Simulation summary

[r2SCAN+U+rVV10] rubidium copper chloride (RbCuCl3) [Pbcn, no. 60]: net magnetization = 0.0 μB/atom
[DFT-r2SCAN] Sr-Rh-Zn-Sn compound Sr2Rh3ZnSn4 [P-4m2, no. 115]: imaginary part of the interband dielectric function at 3 eV = 6.2, imaginary part of the interband dielectric function at 5 eV = 6.2
[DFT-HSE06] rubidium zirconium fluoride (Rb6ZrF12) [R-3, no. 148]: max abs(m) in F atomic spheres = 0.34 μB
[r2SCAN+rVV10] At4Ta [C2/m, no. 12]: average Ta Bader charge = 1.42 e, average At Bader charge = -0.35 e
[r2SCAN+U] strontium nickel niobium oxide (Sr3NiNb2O9) [P-3m1, no. 164]: calculated band gap = 3.1 eV
[DFT-r2SCAN] Ti2VGa3 [Immm]: volume = 16 Å³/atom
[DFT-r2SCAN] nickel scandium protactinium sulfide (NiScPa2S5) [Cmc2_1, no. 36]: ΔH_f = -1.8 eV/atom
[DFT-r2SCAN] scandium ruthenium silicide (Sc2RuSi2) [C2/m, no. 12]: reflectance (λ = 450 nm) = 46 %, reflectance (λ = 550 nm) = 45 %, reflectance (λ = 633 nm) = 48 %, reflectance (λ = 650 nm) = 48 %
[DFT-r2SCAN] yttrium molybdenum gallium carbide (Y2Mo4Ga3C3) [C2/c, no. 15]: average Y Bader charge = 1.64 e, average Mo Bader charge = 0.83 e, average Ga Bader charge = -0.63 e, average C Bader charge = -1.57 e
[r2SCAN+U] rubidium sodium neptunium oxide (Rb2NaNpO4) [P2/m, no. 10]: distance between the nearest neptunium and oxygen atoms = 1.98 Å, distance between the nearest sodium and oxygen atoms = 2.43 Å, distance between the nearest rubidium and oxygen atoms = 2.77 Å
[r2SCAN+rVV10] Br5ClCu6 [P3m1, no. 156]: valence-band separation E_v1 − E_v2 = 0.02 eV
[DFT-r2SCAN] AuO4Sb [Cc, no. 9]: electron m* at 2° relative to the a–b plane normal = 0.35 m_0, conduction-band effective mass along b = 0.43 m_0, effective mass m_n* for electrons 2° away from the a axis = 0.52 m_0
[r2SCAN+rVV10] KPo2Sb [C2/c, no. 15]: volume = 41 Å³/atom
[r2SCAN+rVV10] Cs2BaNp2S7 [I4/mmm]: average Cs Bader charge = 0.82 e, average Ba Bader charge = 1.57 e, average Np Bader charge = 2.02 e, average S Bader charge = -1.04 e
[r2SCAN+rVV10] C20H8S2 [P2_1/c, no. 14]: number of electrons in occupied 2p states per C atom = 3.0, number of electrons in occupied 1s states per H atom = 0.7, occupied H 1s band center relative to the valence band maximum = -6.68 eV, number of electrons in occupied 3p states per S atom = 4.0, occupied S 3p band center relative to the valence band maximum = -4.28 eV
[r2SCAN+rVV10] Br6I2Pb3Sr [C2/m, no. 12]: abs(C_Q) for I = 439 MHz, highest ν_NQR(I) = 116 MHz